Simulation summary

rVV10 run on trigonal Pt2SnS2Se4 (P3m1, trigonal), neutral Se vacancy (site 4 of 4), calculated in a cell of 36 atoms finished: density of states within about 0.4 eV of the Fermi energy = 0.241 states/eV per atom
DFT (PBEsol) run on Sb6S4Te5, sheet (remark: doubtful) finished: electron affinity = 4.4 eV
rSCAN run on wolframite TaInO4 (P2/c, monoclinic), P replacing O (next to 1 In and 2 Ta), 12.5% P-doped finished: calculated largest Eg near the Fermi energy = 0.750 eV, calculated energy of the lowest unoccupied state relative to the highest occupied state = 0.000 eV
r²SCAN+D3(BJ)+SOC run on BaScB2O6 (R-3), neutral Ba vacancy, 40-atom cell, from the pure elements finished: E_f = 11.7 eV
DFT (PBEsol) run on MgScPd4Sn2 (R-3m), (11-20) surface, 9.1 Å film finished: surface energy γ = 1.2 J m-2
r2SCAN meta-GGA run on monoclinic Zn5Y2Si (P2_1/m, monoclinic), neutral interstitial O, calculated in a cell of 32 atoms finished: density of states within about 0.4 eV of the Fermi energy = 0.316 states/eV per atom
PET-OMat-S (machine-learned potential) run on tetragonal Ag4Pt (I4/m, tetragonal) finished: elastic stiffness constant C44 = 44.05 GPa, νH = 0.368, longitudinal acoustic velocity (polycrystalline average) = 3.557 km/s, shear sound speed (polycrystalline) = 1.624 km/s, Debye characteristic temperature from elastic data = 211.1 K
r2SCAN meta-GGA run on triclinic Co2CuAs2O8 (P-1, triclinic), P replacing As, on 1 of 8 sublattice sites finished: substitution energy = -3.8 eV
PET-OMat-S (machine-learned potential) run on SrLaTeSe (R3m), neutral Se-on-Te antisite, 28-atom cell, from the pure elements finished: E_f = -0.6 eV
HSE06 hybrid DFT run on orthorhombic InBi3Se6 (Cmc2_1, orthorhombic) finished: cell length a = 11.67 Å, lattice parameter b = 14.51 Å, lattice constant c = 6.932 Å, D_calc = 6.878 g/cm3, average distance from each atom to its closest neighbor = 2.710 Å, smallest interatomic separation = 2.553 Å
HISS run on Sc2PAs (R-3m), (11-20) surface, 9.4 Å film finished: E_vac − EF = 4.3 eV
r²SCAN+rVV10 run on monoclinic SnGeSe3 (P2_1/c, monoclinic) finished: formation energy per atom = -0.4 eV atom⁻¹
DFT (PBEsol) run on Cu5Pd6Ta, (010)-oriented slab, ~12 Å thick ({110} of the parent tetragonal lattice), outermost Cu replaced by Ag finished: E_vac − EF = 4.7 eV
r²SCAN+D3(BJ) run on monoclinic Ga2Al2TeSeS2 (Cm, monoclinic) finished: onset of the high-absorption region (α ≥ 10/μm) = 2.971 eV, optical reflectivity at a wavelength of 589 nm = 23.90 %, real part of the complex refractive index at 589 nm = 2.912, optical extinction coefficient at a wavelength of 589 nm = 0.045, real part of the complex refractive index at 193 nm = 1.964, optical extinction coefficient at a wavelength of 193 nm = 2.500
PET-OMat-S (machine-learned potential) run on tetragonal Ni2TaMg (P4/mmm, tetragonal) finished: lowest optical phonon frequency at Γ (imaginary shown as negative) = 141.7 1/cm
DFT-LDA run on monoclinic BiYO4(010) (C2/c, monoclinic), slab thickness = 16.6 Å (remark: doubtful: it includes the strain energy of another functional's geometry) finished: surface energy γ = 1.6 J m-2